Q: What does scalar-relativistic PBE0 give for a two-atom system of uncharged Pd and Re in free space (lowest electronic state found, relative to the separate atoms) (remark: not checked against measurements)?
A: The E_int at R = 0.9 Å is 402.1 eV and the E_int at R = 1 Å is 242.4 eV.

Task: estimate the scalar-relativistic CCSD(T) result for a two-atom system of uncharged Fe and Cd in free space (lowest electronic state found, relative to the separate atoms) (remark: not checked against measurements).
Answer: E_int at R = 1.5 Å 19.25 eV, E_int at R = 1.6 Å 12.97 eV, E_int at R = 1.8 Å 5.774 eV, E_int at R = 2 Å 2.602 eV, E_int at R = 2.2 Å 1.280 eV and E_int at R = 2.4 Å 0.808 eV

Q: What does scalar-relativistic ωB97M-V give for a two-atom system of uncharged Ne and Ru in free space (lowest electronic state found, relative to the separate atoms) (remark: not checked against measurements)?
A: The E_int at R = 0.2 Å is 8282.9 eV, the E_int at R = 0.25 Å is 5122.2 eV, the E_int at R = 0.3 Å is 3333.7 eV, the E_int at R = 0.35 Å is 2281.0 eV, the E_int at R = 0.4 Å is 1629.0 eV and the E_int at R = 0.45 Å is 1194.8 eV.

Q: What does scalar-relativistic ωB97M-V give for an isolated pair of neutral Si and Br atoms (lowest electronic state found, relative to the separate atoms) (remark: not checked against measurements)?
A: The E_int at R = 1.8 Å is -1.481 eV and the E_int at R = 2 Å is -3.380 eV.

Q: What does scalar-relativistic MP2 give for a two-atom system of uncharged V and In in free space (lowest electronic state found, relative to the separate atoms) (remark: not checked against measurements)?
A: The E_int at R = 0.3 Å is 7404.8 eV, the E_int at R = 0.35 Å is 4984.8 eV, the E_int at R = 0.4 Å is 3487.3 eV, the E_int at R = 0.45 Å is 2519.6 eV, the E_int at R = 0.5 Å is 1871.3 eV and the E_int at R = 0.6 Å is 1036.4 eV.

Q: What does scalar-relativistic Hartree-Fock give for a two-atom system of uncharged Sr and Sb in free space (lowest electronic state found, relative to the separate atoms) (remark: not checked against measurements)?
A: The E_int at R = 0.7 Å is 990.4 eV, the E_int at R = 0.8 Å is 600.2 eV, the E_int at R = 0.9 Å is 376.3 eV, the E_int at R = 1 Å is 246.8 eV, the E_int at R = 1.1 Å is 167.9 eV and the E_int at R = 1.2 Å is 116.9 eV.

Task: estimate the scalar-relativistic CCSD(T) result for an isolated neutral Se–Se atom pair (lowest electronic state found, relative to the separate atoms) (remark: not checked against measurements).
Answer: E_int at R = 0.7 Å 580.7 eV, E_int at R = 0.8 Å 337.4 eV, E_int at R = 0.9 Å 207.6 eV, E_int at R = 1 Å 132.9 eV, E_int at R = 1.1 Å 86.42 eV and E_int at R = 1.2 Å 55.92 eV

Q: What does scalar-relativistic Hartree-Fock give for a two-atom system of uncharged Ne and La in free space (lowest electronic state found, relative to the separate atoms) (remark: not checked against measurements)?
A: The E_int at R = 0.2 Å is 9915.8 eV, the E_int at R = 0.25 Å is 6103.0 eV, the E_int at R = 0.3 Å is 4050.0 eV, the E_int at R = 0.35 Å is 2810.7 eV, the E_int at R = 0.4 Å is 1986.5 eV and the E_int at R = 0.45 Å is 1432.9 eV.

Task: estimate the scalar-relativistic PBE0 result for an isolated pair of neutral Cl and Zr atoms (lowest electronic state found, relative to the separate atoms) (remark: not checked against measurements).
Answer: E_int at R = 1.2 Å 51.84 eV, E_int at R = 1.3 Å 33.45 eV, E_int at R = 1.4 Å 20.56 eV, E_int at R = 1.5 Å 11.83 eV, E_int at R = 1.6 Å 5.864 eV and E_int at R = 1.8 Å -0.909 eV

Q: What does scalar-relativistic LDA give for a two-atom system of uncharged S and Y in free space (lowest electronic state found, relative to the separate atoms) (remark: not checked against measurements)?
A: The E_int at R = 1.8 Å is -2.575 eV and the E_int at R = 2 Å is -5.625 eV.

Task: estimate the scalar-relativistic Hartree-Fock result for a two-atom system of uncharged He and Mg in free space (lowest electronic state found, relative to the separate atoms) (remark: not checked against measurements).
Answer: E_int at R = 0.05 Å 5044.1 eV, E_int at R = 0.07 Å 3250.5 eV, E_int at R = 0.1 Å 1967.8 eV, E_int at R = 0.125 Å 1396.8 eV, E_int at R = 0.15 Å 1032.6 eV and E_int at R = 0.2 Å 612.8 eV

Q: What does scalar-relativistic LDA give for a two-atom system of uncharged Ru and In in free space (lowest electronic state found, relative to the separate atoms) (remark: not checked against measurements)?
A: The E_int at R = 1.4 Å is 39.59 eV, the E_int at R = 1.5 Å is 24.83 eV, the E_int at R = 1.6 Å is 15.09 eV, the E_int at R = 1.8 Å is 4.098 eV, the E_int at R = 2 Å is -0.639 eV and the E_int at R = 2.2 Å is -2.436 eV.

Task: estimate the scalar-relativistic CCSD(T) result for a two-atom system of uncharged Ge and Pt in free space (lowest electronic state found, relative to the separate atoms) (remark: not checked against measurements; lacks spin-orbit coupling, which matters here).
Answer: E_int at R = 1 Å 196.2 eV, E_int at R = 1.1 Å 122.2 eV, E_int at R = 1.2 Å 74.70 eV, E_int at R = 1.3 Å 44.50 eV, E_int at R = 1.4 Å 25.45 eV and E_int at R = 1.5 Å 13.37 eV

Task: estimate the scalar-relativistic r2SCAN result for a two-atom system of uncharged Cd and Sn in free space (lowest electronic state found, relative to the separate atoms) (remark: not checked against measurements).
Answer: E_int at R = 0.35 Å 9056.8 eV, E_int at R = 0.4 Å 6272.4 eV, E_int at R = 0.45 Å 4549.7 eV, E_int at R = 0.5 Å 3392.0 eV, E_int at R = 0.6 Å 1932.1 eV and E_int at R = 0.7 Å 1113.3 eV

Q: What does scalar-relativistic PBE0 give for a two-atom system of uncharged Ge and La in free space (lowest electronic state found, relative to the separate atoms) (remark: not checked against measurements)?
A: The E_int at R = 1.3 Å is 60.45 eV, the E_int at R = 1.4 Å is 40.23 eV, the E_int at R = 1.5 Å is 26.23 eV, the E_int at R = 1.6 Å is 16.62 eV, the E_int at R = 1.8 Å is 5.610 eV and the E_int at R = 2 Å is 0.483 eV.

Q: What does scalar-relativistic PBE0 give for a two-atom system of uncharged Os and Pb in free space (lowest electronic state found, relative to the separate atoms) (remark: not checked against measurements; lacks spin-orbit coupling, which matters here)?
A: The E_int at R = 1.2 Å is 150.4 eV, the E_int at R = 1.3 Å is 97.89 eV, the E_int at R = 1.4 Å is 63.75 eV, the E_int at R = 1.5 Å is 41.48 eV, the E_int at R = 1.6 Å is 26.88 eV and the E_int at R = 1.8 Å is 9.598 eV.

Q: What does scalar-relativistic LDA give for a two-atom system of uncharged Pb and Bi in free space (lowest electronic state found, relative to the separate atoms) (remark: not checked against measurements; lacks spin-orbit coupling, which matters here)?
A: The E_int at R = 1.2 Å is 183.3 eV, the E_int at R = 1.3 Å is 118.4 eV, the E_int at R = 1.4 Å is 76.72 eV, the E_int at R = 1.5 Å is 49.62 eV, the E_int at R = 1.6 Å is 31.79 eV and the E_int at R = 1.8 Å is 11.96 eV.

Task: estimate the scalar-relativistic r2SCAN result for a two-atom system of uncharged Zn and As in free space (lowest electronic state found, relative to the separate atoms) (remark: not checked against measurements).
Answer: E_int at R = 1.2 Å 39.81 eV, E_int at R = 1.3 Å 25.31 eV, E_int at R = 1.4 Å 16.05 eV, E_int at R = 1.5 Å 10.04 eV, E_int at R = 1.6 Å 6.117 eV and E_int at R = 1.8 Å 1.936 eV

Q: What does scalar-relativistic LDA give for a two-atom system of uncharged Mn and Zr in free space (lowest electronic state found, relative to the separate atoms) (remark: not checked against measurements)?
A: The E_int at R = 0.6 Å is 915.7 eV, the E_int at R = 0.7 Å is 520.5 eV, the E_int at R = 0.8 Å is 287.9 eV, the E_int at R = 0.9 Å is 161.9 eV, the E_int at R = 1 Å is 92.14 eV and the E_int at R = 1.1 Å is 51.84 eV.

Task: estimate the scalar-relativistic ωB97M-V result for a two-atom system of uncharged Nb and Tl in free space (lowest electronic state found, relative to the separate atoms) (remark: not checked against measurements).
Answer: E_int at R = 0.35 Å 11094.9 eV, E_int at R = 0.4 Å 7636.1 eV, E_int at R = 0.45 Å 5335.8 eV, E_int at R = 0.5 Å 3811.3 eV, E_int at R = 0.6 Å 2097.4 eV and E_int at R = 0.7 Å 1228.2 eV

Q: What does scalar-relativistic LDA give for a two-atom system of uncharged Fe and Ru in free space (lowest electronic state found, relative to the separate atoms) (remark: not checked against measurements)?
A: The E_int at R = 0.6 Å is 988.4 eV, the E_int at R = 0.7 Å is 528.9 eV, the E_int at R = 0.8 Å is 293.9 eV, the E_int at R = 0.9 Å is 168.8 eV, the E_int at R = 1 Å is 97.80 eV and the E_int at R = 1.1 Å is 55.40 eV.

Q: What does scalar-relativistic MP2 give for a two-atom system of uncharged Mn and Hf in free space (lowest electronic state found, relative to the separate atoms) (remark: not checked against measurements)?
A: The E_int at R = 0.35 Å is 6591.4 eV, the E_int at R = 0.4 Å is 4461.7 eV, the E_int at R = 0.8 Å is 358.3 eV and the E_int at R = 0.9 Å is 201.4 eV.

Task: estimate the scalar-relativistic PBE0 result for an isolated pair of neutral H and Os atoms (lowest electronic state found, relative to the separate atoms) (remark: not checked against measurements).
Answer: E_int at R = 0.3 Å 508.7 eV, E_int at R = 0.35 Å 350.1 eV and E_int at R = 0.4 Å 248.4 eV

Task: estimate the scalar-relativistic PBE0 result for an isolated pair of neutral Be and Cl atoms (lowest electronic state found, relative to the separate atoms) (remark: not checked against measurements).
Answer: E_int at R = 0.7 Å 84.00 eV, E_int at R = 0.8 Å 56.09 eV, E_int at R = 0.9 Å 36.30 eV, E_int at R = 1 Å 21.97 eV, E_int at R = 1.1 Å 12.06 eV and E_int at R = 1.2 Å 5.484 eV

Q: What does scalar-relativistic Hartree-Fock give for a two-atom system of uncharged C and Sb in free space (lowest electronic state found, relative to the separate atoms) (remark: not checked against measurements; the basis may hold a barely bound electron too tightly)?
A: The E_int at R = 0.15 Å is 10059.9 eV.

Q: What does scalar-relativistic LDA give for an isolated pair of neutral B and Cd atoms (lowest electronic state found, relative to the separate atoms) (remark: not checked against measurements)?
A: The E_int at R = 1.5 Å is 4.124 eV, the E_int at R = 1.6 Å is 2.253 eV, the E_int at R = 1.8 Å is 0.168 eV, the E_int at R = 2 Å is -0.676 eV and the E_int at R = 2.2 Å is -0.926 eV.

Task: estimate the scalar-relativistic PBE0 result for a two-atom system of uncharged Sr and Cs in free space (lowest electronic state found, relative to the separate atoms) (remark: not checked against measurements).
Answer: E_int at R = 0.35 Å 8150.6 eV, E_int at R = 0.4 Å 5583.3 eV, E_int at R = 0.45 Å 3989.9 eV, E_int at R = 0.5 Å 2962.8 eV, E_int at R = 0.6 Å 1728.1 eV and E_int at R = 0.7 Å 1025.1 eV

Q: What does scalar-relativistic MP2 give for a two-atom system of uncharged Zn and Cs in free space (lowest electronic state found, relative to the separate atoms) (remark: not checked against measurements)?
A: The E_int at R = 1.6 Å is 18.45 eV, the E_int at R = 1.8 Å is 9.954 eV, the E_int at R = 2 Å is 5.788 eV, the E_int at R = 2.2 Å is 3.554 eV, the E_int at R = 2.4 Å is 2.256 eV and the E_int at R = 2.6 Å is 1.462 eV.

Q: What does scalar-relativistic Hartree-Fock give for a two-atom system of uncharged Mg and Al in free space (lowest electronic state found, relative to the separate atoms) (remark: not checked against measurements)?
A: The E_int at R = 0.1 Å is 11609.5 eV, the E_int at R = 0.125 Å is 8156.9 eV, the E_int at R = 0.15 Å is 6030.2 eV, the E_int at R = 0.2 Å is 3588.4 eV, the E_int at R = 0.25 Å is 2269.5 eV and the E_int at R = 0.3 Å is 1504.4 eV.

Q: What does scalar-relativistic PBE0 give for a two-atom system of uncharged Mn and Fe in free space (lowest electronic state found, relative to the separate atoms) (remark: not checked against measurements)?
A: The E_int at R = 0.2 Å is 11807.9 eV, the E_int at R = 0.25 Å is 7151.7 eV, the E_int at R = 0.3 Å is 4584.9 eV, the E_int at R = 0.35 Å is 3104.4 eV, the E_int at R = 0.4 Å is 2198.7 eV and the E_int at R = 0.45 Å is 1566.6 eV.

Task: estimate the scalar-relativistic r2SCAN result for a two-atom system of uncharged Ni and Rb in free space (lowest electronic state found, relative to the separate atoms) (remark: not checked against measurements).
Answer: E_int at R = 0.25 Å 10542.1 eV, E_int at R = 0.3 Å 6933.6 eV, E_int at R = 0.35 Å 4587.6 eV, E_int at R = 0.4 Å 3173.2 eV, E_int at R = 0.45 Å 2280.4 eV and E_int at R = 0.5 Å 1664.6 eV

Q: What does scalar-relativistic r2SCAN give for a two-atom system of uncharged Rb and Ag in free space (lowest electronic state found, relative to the separate atoms) (remark: not checked against measurements)?
A: The E_int at R = 0.3 Å is 10406.4 eV, the E_int at R = 0.35 Å is 7067.1 eV, the E_int at R = 0.4 Å is 5014.3 eV, the E_int at R = 0.45 Å is 3527.0 eV, the E_int at R = 0.5 Å is 2543.8 eV and the E_int at R = 0.6 Å is 1437.2 eV.